Computed values

We ran r2SCAN+rVV10 on SnSiS3 [R3c] (remark: doubtful) and found that its CBM effective mass is 0.73 m_e.

When Bi4Se3O4 [Amm2] is calculated with PBEsol+D3(BJ) (remark: doubtful), the CBM effective mass is 0.41 m_e.

We ran GGA-PBEsol on CsBeBr3 [Cmc21] and found that its CBM effective mass is 0.34 m_e.

When Mg3CdSeTe3 [Amm2] is calculated with HSE06 hybrid DFT, the CBM effective mass is 0.18 m_e.

When an isolated sheet of CdBr2 [R-3m] (layer count 4) is calculated with HSE12s, the CBM effective mass is 0.30 m_e.

When La2LuNbO7 [Ama2] is calculated with r2SCAN meta-GGA (remark: doubtful), the CBM effective mass is 1.75 m_e.

We ran r2SCAN+rVV10 on a sheet of Ge4SSe3 [P21/m] (2 layers) (remark: doubtful) and found that its CBM effective mass is 0.34 m_e.

We ran r2SCAN+SOC on HgZn3SSe3 [Cm] and found that its CBM effective mass is 0.10 m_e.

When CdAl4As4S [Cm] is calculated with PBEsol+D3(BJ), the CBM effective mass is 0.12 m_e.

We ran r2SCAN+D3(BJ) on SiBiTe3 [P-31m] and found that its CBM effective mass is 0.25 m_e.

We ran GGA-PBEsol on MgAlGaHfO6 [R3] and found that its CBM effective mass is 0.40 m_e.

We ran AK13 on Cd3ZnHgSeTe4 [Pm] and found that its CBM effective mass is 0.14 m_e.

When Cu3VSeS3 [R3m] is calculated with GGA-PBEsol, the CBM effective mass is 1.60 m_e.

When MgHg2S3 [Cmc21] is calculated with optPBE-vdW, the CBM effective mass is 0.11 m_e.

We ran rev-vdW-DF2 on an isolated sheet of Hf4SnS10 [C2/m] (layer count 2) and found that its CBM effective mass is 0.41 m_e.

When an isolated sheet of SbSeCl [R-3m] (1L) is calculated with HSE06+D3, the CBM effective mass is 0.20 m_e.

We ran GGA-PBEsol on Na3BrI2 [I4/mmm] and found that its CBM effective mass is 0.28 m_e.

When Rb2K2Mg4Bi3Sb [I4mm] is calculated with r2SCAN+rVV10, the CBM effective mass is 0.11 m_e.

We ran rev-vdW-DF2 on ZrSe2 [P63mc] and found that its CBM effective mass is 0.52 m_e.

We ran DFT-LDA on Al2S3 [Cmc21] and found that its CBM effective mass is 0.51 m_e.

We ran r2SCAN+rVV10 on PtS2Cl2 [C2/m] (remark: doubtful) and found that its CBM effective mass is 0.96 m_e.

We ran TASK on a sheet of In2TeSe [P-3m1] (2 layers) and found that its CBM effective mass is 0.20 m_e.

We ran DFT-LDA on In3Ga2P5 [C2] and found that its CBM effective mass is 0.05 m_e.

When CaOCl [C2/m] is calculated with HISS, the CBM effective mass is 1.14 m_e.

When an isolated sheet of Re2SSeTe2 [P-1] (1L) is calculated with r2SCAN+D3(BJ) (remark: doubtful), the CBM effective mass is 3.04 m_e.

When an isolated sheet of MgCd2Cl6 [C2/m] (1L) is calculated with DFT-LDA, the CBM effective mass is 1.60 m_e.

When InSbS [C2/m] is calculated with DFT-LDA, the CBM effective mass is 0.16 m_e.

When Sr6IrRhC6P4N2 [Pm] is calculated with r2SCAN meta-GGA (remark: doubtful: the gap is so narrow that the bands may be inverted), the CBM effective mass is 1.62 m_e.

When CaOBr [C2/m] is calculated with GGA-PBEsol (remark: doubtful), the CBM effective mass is 1.35 m_e.

When PbSnSSe [Cm] is calculated with vdW-DF2 (remark: doubtful: the gap is so narrow that the bands may be inverted), the CBM effective mass is 0.16 m_e.

We ran vdW-DF-cx on CuSbSF2 [Cmcm] (remark: doubtful: it relaxed to a cell whose proportions differ from the given one's by over 8%) and found that its CBM effective mass is 0.49 m_e.

We ran DFT-LDA on H3CdSI3 [P1] and found that its CBM effective mass is 0.27 m_e.